Simulation summary

formula & case & functional & remark & result \\
\hline
H-covered Si(110) with one adatom bound to each topmost Si & etch step (*Si)(*SiH)2SiF + H2O(g) → (*Si)(*SiH)SiF(OH) + *SiH2 (H2O breaking the Si-Si chain bond), A$_{cell}$ = 1.25 nm² & HSE06-D3(BJ)//r2SCAN+rVV10 & its k-points omit Γ, so the gap may be too wide & calculated gap of the thin slab with its surface states (before the step) 2.51 eV; highest occupied level of the slab (before the step, relative to vacuum) -5.70 eV; lowest unoccupied level of the slab (before the step, relative to vacuum) -3.18 eV; calculated gap of the thin slab with its surface states (at the transition state) 2.40 eV; calculated gap of the thin slab with its surface states (with the products adsorbed) 2.49 eV \\
α-cristobalite SiO$_2$(101) slab terminated with F at an areal density of 4.9 nm⁻² & etch step (*O)2SiF2 + CH3F(g) → (*O)SiF3 + *OCH3 (CH3F breaking the Si-O back bond; once the site has reacted with 1 HF), A$_{cell}$ = 1.63 nm² & HSE06-D3(BJ)//r2SCAN+rVV10 & - & calculated gap of the thin slab with its surface states (before the step) 8.18 eV; highest occupied level of the slab (before the step, relative to vacuum) -10.2 eV; lowest unoccupied level of the slab (before the step, relative to vacuum) -2.02 eV; calculated gap of the thin slab with its surface states (at the transition state) 4.32 eV; calculated gap of the thin slab with its surface states (with the products adsorbed) 7.78 eV \\
amorphous Si$_3$N$_4$ surface terminated with 4.3 NH$_2$ and 4.3 NH per nm² & etch step (*N)2(*NH)Si(NH2) + H2O(g) → (*N)(*NH)Si(NH2)(OH) + *NH (H2O breaking the Si-N back bond (to *N)), Si center with Si-N distances of 1.71, 1.71, 1.81 and 1.85 Å before reaction, 1.85 Å bond cleaved, 1.16 nm² simulation cell & HSE06-D3(BJ)//r2SCAN+rVV10 & one patch of a glass that a learned potential made; one site of one small amorphous model; the surface is metastable, as it has a lower form & calculated gap of the thin slab with its surface states (before the step) 4.34 eV; highest occupied level of the slab (before the step, relative to vacuum) -5.17 eV; lowest unoccupied level of the slab (before the step, relative to vacuum) -0.83 eV; calculated gap of the thin slab with its surface states (at the transition state) 4.52 eV \\
H-covered Ge(111) with one adatom bound to each topmost Ge & etch step (*Ge)GeF3 + HF(g) → *GeH + GeF4(g) (HF breaking the last Ge-Ge back bond; once the site has reacted with 2 HF), A$_{cell}$ = 1.25 nm² & HSE06-D3(BJ)//r2SCAN+rVV10 & its k-points omit Γ, so the gap may be too wide & calculated gap of the thin slab with its surface states (before the step) 1.85 eV; highest occupied level of the slab (before the step, relative to vacuum) -5.63 eV; lowest unoccupied level of the slab (before the step, relative to vacuum) -3.78 eV \\